Calculated properties

Crystal; Symmetry; Case; Theory; Remark; Result; measured
Mo6BGe2; P-31m, no. 162; -; LAK; -; density of states N(E) averaged over approximately EF ± 0.4 eV 0.617 states/eV per atom; -
CuAu-I-type MnPd; -; ε_[110] = -1.5%, uniaxial; DFT-HSE06; -; "density of states N(E) averaged over approximately EF ± 0.4 eV 0.326 states/eV per atom; ω_max(Γ) of the simulation cell 208.2 cm^-1; largest single-site spin moment (m_max) 4.515 μ_B; E(ε) − E(0) 1.652 meV/atom; uniaxial stress (tension positive) -2.390 GPa"; unstrained MnPd (CuAuI type, P4/mmm): ordered moment = 4.4 μB (for Mn, 298 K, neutron diffraction)
Y3C2; C2/m, no. 12; -; HISS; -; density of states N(E) averaged over approximately EF ± 0.4 eV 0.221 states/eV per atom; -
rock salt lanthanum monoselenide; -; -; DFT-PBEsol; -; "density of states N(E) averaged over approximately EF ± 0.4 eV 0.537 states/eV per atom; G_Hill 35.35 GPa; VRH Young's modulus 92.16 GPa; stiffness matrix element C11 195.8 GPa; stiffness matrix element C12 19.37 GPa; stiffness matrix element C44 17.06 GPa"; -
TaV3Sn4; Amm2, no. 38; -; r2SCAN+SOC; -; density of states N(E) averaged over approximately EF ± 0.4 eV 0.739 states/eV per atom; -
TaTi3S4Se4; P3m1, no. 156; lattice parameters set to TaMo3S4Se4 values; r2SCAN+D3(BJ); -; density of states N(E) averaged over approximately EF ± 0.4 eV 0.435 states/eV per atom; -
HfZrVN3; P-6m2, no. 187; -; HISS; -; density of states N(E) averaged over approximately EF ± 0.4 eV 0.363 states/eV per atom; -
TiIrRhSn; I-4m2, no. 119; -; DFT-r2SCAN; -; "density of states N(E) averaged over approximately EF ± 0.4 eV 0.451 states/eV per atom; ω_max(Γ) of the simulation cell 304.0 cm^-1; TiRh2Sn–TiIr2Sn mixing energy (I4/mmm endmembers as reference) -10.09 meV/atom"; -
ordered Zr0.5Ti1.5N; Amm2, no. 38; -; rSCAN; -; density of states N(E) averaged over approximately EF ± 0.4 eV 0.495 states/eV per atom; -
ordered Zr2Se0.25S0.75; Imm2, no. 44; -; DFT-r2SCAN; -; "density of states N(E) averaged over approximately EF ± 0.4 eV 0.509 states/eV per atom; ω_max(Γ) of the simulation cell 321.2 cm^-1; Zr2S–Zr2Se mixing energy (P63/mmc endmembers as reference) 6.287 meV/atom"; -
HfZrCo2Zn; C2, no. 5; -; HISS+SOC; -; density of states N(E) averaged over approximately EF ± 0.4 eV 0.487 states/eV per atom; -
Ce2Fe3CoP4; C222, no. 21; -; DFT-HSE06; doubtful; density of states N(E) averaged over approximately EF ± 0.4 eV 0.425 states/eV per atom; -
SrRh2Sb2; P3221, no. 154; -; HSE12s; -; density of states N(E) averaged over approximately EF ± 0.4 eV 0.225 states/eV per atom; -
CuNiBi2In8; I4/mmm, no. 139; -; optPBE-vdW; -; "density of states N(E) averaged over approximately EF ± 0.4 eV 0.480 states/eV per atom; NiBiIn4–CuBiIn4 mixing energy (P4/mmm endmembers as reference) 1.979 meV/atom"; -
TaNi2Al; Immm, no. 71; -; DFT-PBEsol; -; "density of states N(E) averaged over approximately EF ± 0.4 eV 0.618 states/eV per atom; ω_max(Γ) of the simulation cell 315.4 cm^-1"; -
CuCo2Ni2; C2/m; -; DFT-r2SCAN; -; "density of states N(E) averaged over approximately EF ± 0.4 eV 0.914 states/eV per atom; spin polarisation of the electronic states near the Fermi level -67.85 %; ω_max(Γ) of the simulation cell 288.9 cm^-1; largest single-site spin moment (m_max) 1.910 μ_B"; -